PBE gives BaTi2As2O in P4/mmm, no. 123 a density ρ of 5.48 g cm⁻³, an energy relative to competing phases of -20 meV/atom, an atomization energy per atom of 5.19 eV per atom and a density of states at the Fermi energy of 0.58 per eV per atom. r2SCAN predicts that tin(II) chloride fluoride (SnClF) in Pnma, no. 62 has a density ρ of 4.10 g cm⁻³, an energy relative to competing phases of -9 meV/atom and an atomization energy per atom of 3.61 eV per atom. r2SCAN linear response gives potassium tetrafluoroferrate(III) (KFeF4) in Cmcm, no. 63 a magnon bandwidth from linear-response theory of 49 meV, a θCW (linear response) of -425 K and a linear-response magnon speed of 21.6 km/s. Experimentally, KFeF4 (phase not stated) has a Curie-Weiss temperature of -250 K (approximate value). r2SCAN predicts that Ta2ReB2 in P4/mbm has an enthalpy of formation of -0.8 eV per atom. r2SCAN+rVV10 gives Y6PdI10 in P-1, no. 2 an energy required to liberate iodine as a solid of 2.23 eV per I atom and a first-step mass loss due to I release of 26.6 %. r2SCAN+rVV10 predicts that perovskite NaOsO3 has an atomic volume of 11 A^3/atom. r2SCAN predicts that YNbPd2Sn2 in I-42d, no. 122 has an enthalpy of formation of -0.7 eV per atom. r2SCAN gives ScTiFe2Co4 in P4/mmm a density ρ of 7.11 g cm⁻³, an atomization energy per atom of 4.87 eV per atom and a density of states at the Fermi energy of 0.315 per eV per atom.